DFT results

formula	symmetry	case	method	remark	result
ZrTi₃Nb₃	P2₁/m, #11	-	vdW-DF-cx	-	density of states N(E) averaged over approximately EF ± 0.4 eV 1.465 states/eV per atom
SrLaAuIn	F-43m	-	HISS	-	density of states N(E) averaged over approximately EF ± 0.4 eV 0.534 states/eV per atom
CrSeI	Pmmn	sheet, 3 layers	r2SCAN	-	electron affinity χ 5.42 eV
Mg₃ZnAl	C2/m, #12	-	HISS	-	density of states N(E) averaged over approximately EF ± 0.2 eV 0.269 states/eV per atom
YAsS₄	P1̄, #2	-	r2SCAN+D3(BJ)	-	volume per atom 24.4 Å³/atom
Rb₄HfTe₄(110)	I4̄2m, #121	10.5 Å film	HSE06	-	nearest-neighbor distance averaged over all atoms 3.131 Å; slab thickness d between the centres of the outermost atoms 9.703 Å; shortest interatomic distance 2.673 Å
TiNb₂Ru₆Al₃(001)	Immm, #71	6.5 Å film	HSE12s	-	work function Φ 4.47 eV
Hf₂Ni₂Zn₃(100)	C2/m, #12	8.2 Å film	optPBE-vdW	doubtful: it includes the strain energy of another functional's geometry	surface energy σ 1.97 J m⁻²
CoAg₂CuSn₄	P2/m, #10	neutral Co-on-Ag antisite defect (CoAg) (next to 2 Co and 6 Sn), 32-atom cell	r2SCAN	-	average outward displacement of the defect's nearest neighbors -0.178 Å; max. displacement of host atoms 0.293 Å
Ti₂Pt₂In	-	(100) thin film, about 7 Å thick (on the ordered crystal's own axes)	PBEsol	-	work function Φ 4.23 eV
Ba3ZrFe2O9	P-3m1	Ca substituting for Ba (site 2 of 2), 1 in 9	PBEsol	doubtful: the moment doesn't fit the electron count, so bands are partly filled on this k-mesh	total spin magnetic moment of the cell 21.89 Bohr magnetons; highest spin magnetic moment among all atomic sites 3.119 Bohr magnetons
WRuNi₂(100)	I4/mmm, #139	3.6 Å film	optPBE-vdW	doubtful: it includes the strain energy of another functional's geometry	surface energy σ 2.60 J m⁻²